DFT results

At the r2SCAN+D3(BJ) level, BaSrH2N2 [#38] shows a low-frequency dielectric constant of 16.3.
At the r2SCAN+D3(BJ) level, Al4P2AsSb [R3m] (at 2 GPa) shows a V/N of 22.3 Å³/atom.
At the GAM level, CsSbSTe [#160] shows a V/N of 36.6 Å³/atom.
According to DFT-HSE06, Ca3Al2As4 [C2/c] (remark: without LO-TO splitting) has an ω_max(Γ) of 371 cm-1.
At the HSE06+BSE level, CsCdGaCl6 [#149] (on the lattice of CsPbGaCl6) shows an exciton binding energy (lowest direct state) of 1.419 eV, an energy of the first bright exciton of 3.531 eV and a n at 589 nm including e–h interaction of 1.848.
At the rMS-RPBEl level, MnPd2In [#225] (at 5 GPa) shows an average DOS within approximately ±0.2 eV of the Fermi level of 0.427 states/eV per atom, a mean Fermi velocity ⟨vF⟩ of 8.003 10⁵ m/s, a spin polarization near the Fermi level of -18.06 % and a maximum local spin moment of 4.097 Bohr magnetons. In experiments on MnPd2In (cubic, Fm-3m) at ambient pressure, the ordered moment is 4.3 μB (for Mn, 4.2 K).
At the DFT-r2SCAN level, PbSiO4 [#20] (remark: doubtful) shows an a-axis length of 6.269 Å and a unit-cell parameter b of 7.270 Å.
According to TPSS, AgCu2Pt [#187] has an average DOS within approximately ±0.2 eV of the Fermi level of 0.352 states/eV per atom and a mean Fermi velocity ⟨vF⟩ of 8.748 10⁵ m/s.
At the DFT (LDA) level, Sc2ZrAgCu2Al3 [Amm2] shows an average DOS within approximately ±0.2 eV of the Fermi level of 0.694 states/eV per atom.
At the DFT-r2SCAN level, MoZnAl2 [#139] (remark: doubtful) shows a ρph(300 K) in the ab plane of 13.05 μΩ-cm, a phonon-limited resistivity along the c axis at 300 K of 15.74 μΩ-cm, an e-ph coupling constant of 0.060 and an electron mean free path at 300 K of 52.91 nm.
At the MACE-MPA-0 (machine-learned potential) level, Heusler HfCo2Ga (-3% uniaxial strain along [111]) shows a V/N of 13.3 Å³/atom.
According to r2SCAN+D3(BJ), AlAsSiSe [P3m1] has a calculated minimum vertical band gap of 1.949 eV.